gaseous Mo(NH2O)(OH)I2 was studied in ωB97X-D3(BJ), where its molecular dipole moment equals 4.82 D.
gaseous SiCl(CH3)2(OCHO) was studied in ωB97X-D3(BJ), where its molecular dipole moment equals 0.45 D.
gaseous Ir(C2H4)2(HCOO) was studied in ωB97X-D3(BJ), where its molecular dipole moment equals 0.61 D.
Within scalar-relativistic r2SCAN, a neutral Fe atom interacting with a neutral Re atom in vacuum (lowest electronic state found, positive when Re carries the partial positive charge) is found to have a dipole moment function μ(R) at R = 1.3 Å of 0.20 D, a dipole moment function μ(R) at R = 1.4 Å of 0.38 D, a dipole moment function μ(R) at R = 1.5 Å of 0.52 D, a dipole moment function μ(R) at R = 1.6 Å of 0.56 D, a dipole moment function μ(R) at R = 1.8 Å of 0.21 D and a dipole moment function μ(R) at R = 2 Å of -0.18 D.
Within PBE0-D3(BJ), gaseous SnCl (remark: spin-orbit coupling is treated only roughly) is found to have a dipole moment μ of 2.54 D, a highest occupied molecular orbital (HOMO) energy of -5.00 eV, a calculated HOMO–LUMO gap of 1.83 eV, a zero-point vibrational energy (ZPVE) of 2.1 kJ mol⁻¹, a standard molar entropy S°_m(298 K) of 253 J/(mol K) and a harmonic frequency of the strongest IR band of 347 cm-1.
Within scalar-relativistic r2SCAN, a neutral Ca atom interacting with a neutral Cs atom in vacuum (lowest electronic state found, positive when Cs carries the partial positive charge) is found to have a dipole moment function μ(R) at R = 0.6 Å of -1.59 D, a dipole moment function μ(R) at R = 0.7 Å of -2.31 D, a dipole moment function μ(R) at R = 0.8 Å of -1.01 D, a dipole moment function μ(R) at R = 0.9 Å of -0.09 D, a dipole moment function μ(R) at R = 1 Å of 1.60 D and a dipole moment function μ(R) at R = 1.1 Å of 2.40 D.
Within PBE0-D3(BJ), gaseous SeCl(SMe) is found to have a dipole moment μ of 2.53 D, a highest occupied molecular orbital (HOMO) energy of -6.91 eV, a calculated HOMO–LUMO gap of 4.66 eV, a zero-point vibrational energy (ZPVE) of 106.0 kJ mol⁻¹, a standard molar entropy S°_m(298 K) of 348 J/(mol K) and a harmonic frequency of the strongest IR band of 375 cm-1.
Within scalar-relativistic r2SCAN, an isolated pair of neutral F and Ca atoms (lowest electronic state found, positive if the Ca end is positive) is found to have a dipole moment function μ(R) at R = 0.125 Å of 5.15 D, a dipole moment function μ(R) at R = 0.15 Å of 4.91 D, a dipole moment function μ(R) at R = 0.2 Å of 4.55 D, a dipole moment function μ(R) at R = 0.25 Å of 3.92 D, a dipole moment function μ(R) at R = 0.3 Å of 2.28 D and a dipole moment function μ(R) at R = 0.35 Å of 0.09 D.
gaseous SnH(OH)3 (name: hydridotrihydroxotin) was studied in ωB97M-V without VV10//ωB97X-D3(BJ), where its molecular dipole moment equals 0.48 D.
Within ωB97M-V without VV10//ωB97X-D3(BJ), gaseous Mg(NH2) (name: amidomagnesium) is found to have a molecular dipole moment of 1.25 D.
Within ωB97M-V without VV10//ωB97X-D3(BJ), gaseous SiH3(SiMe3) (name: (trimethylsilyl)silane) is found to have a molecular dipole moment of 1.27 D.
Within ωB97X-D3(BJ), gaseous Si(CH3)3(OCH3) is found to have a molecular dipole moment of 1.14 D.